Computed values

| Formula | Space group | System | Method | Result |
|---|---|---|---|---|
| ordered Cd1.5Zn0.5In | P4/mmm | - | DFT (r2SCAN) | resistivity times mean free path, ρλ (along c) 9.643 10⁻¹⁶ Ω m² |
| V2WTa2 | R-3m | on the lattice of V2WMo2 | DFT (r2SCAN) | resistivity times mean free path, ρλ (along c) 5.222 10⁻¹⁶ Ω m² |
| LaOs2Si2 | I4/mmm | - | DFT (r2SCAN) | resistivity times mean free path, ρλ (along c) 10.13 10⁻¹⁶ Ω m² |
| Ti4Mo | R-3m | - | DFT-PBEsol | resistivity times mean free path, ρλ (along c) 11.52 10⁻¹⁶ Ω m² |
| Ca2Cu3Sn | R-3m | - | DFT (r2SCAN) | resistivity times mean free path, ρλ (along c) 11.05 10⁻¹⁶ Ω m² |
| Y3PtZn2 | P-3m1 | - | DFT (r2SCAN) | resistivity times mean free path, ρλ (along c) 19.06 10⁻¹⁶ Ω m² |
| Nb2Ni2GeSi | P4mm | - | DFT (r2SCAN) | resistivity times mean free path, ρλ (along c) 6.900 10⁻¹⁶ Ω m² |
| Ru2Rh | P63/mmc | - | DFT (r2SCAN) | resistivity times mean free path, ρλ (along c) 5.253 10⁻¹⁶ Ω m² |
| HfZrTiN3 | P3m1 | - | DFT (r2SCAN) | resistivity times mean free path, ρλ (along c) 9.212 10⁻¹⁶ Ω m² |
| Ni2AuGa | P4/mmm | - | DFT-PBEsol | resistivity times mean free path, ρλ (along c) 24.38 10⁻¹⁶ Ω m²; Poisson's ratio (Hill average) 0.325; longitudinal speed of sound in a polycrystal 4.838 km/s; transverse speed of sound in a polycrystal 2.466 km/s; elastic Debye temperature 351.9 K |
| SrMg2PtIn | I4mm | - | DFT (r2SCAN) | resistivity times mean free path, ρλ (along c) 12.57 10⁻¹⁶ Ω m² |
| Hf2Cu | P4/mmm | - | DFT-PBEsol | resistivity times mean free path, ρλ (along c) 17.45 10⁻¹⁶ Ω m² |
| MgLaZn2Ga | I-4m2 | - | DFT (r2SCAN) | resistivity times mean free path, ρλ (along c) 15.02 10⁻¹⁶ Ω m² |
| Zr2AuAl3 | R-3m | - | DFT (r2SCAN) | resistivity times mean free path, ρλ (along c) 18.84 10⁻¹⁶ Ω m² |
| Rh2GaB2 | I4/mmm | - | DFT (r2SCAN) | resistivity times mean free path, ρλ (along c) 38.26 10⁻¹⁶ Ω m² |
| Ti2CuPtGa2 | P-6m2 | - | DFT (r2SCAN) | resistivity times mean free path, ρλ (along c) 4.710 10⁻¹⁶ Ω m² |